Computed values

When NbCoIrGa (No. 216) is calculated with DFT-r2SCAN, the sizes of spin moments (with spin-orbit coupling, Co) is 1.74 μB, the sizes of spin moments (with spin-orbit coupling, Ir) is 0.19 μB and the net spin moment (with spin-orbit coupling) is 1.99 μB per formula unit.
We ran DFT-r2SCAN on SrCaSn2 (No. 26) and found that its mean Bader charge (Sr) is 1.32 e, its mean Bader charge (Ca) is 1.37 e and its mean Bader charge (Sn) is -1.34 e.